Calculations on ThNBr (P4/nmm) with rVV10+U yield a calculated band gap of 2.46 eV.
Calculations on AsF4 (P1) (at 4.5 GPa) with GW (G₀W₀@r2SCAN) yield a calculated band gap of 8.00 eV.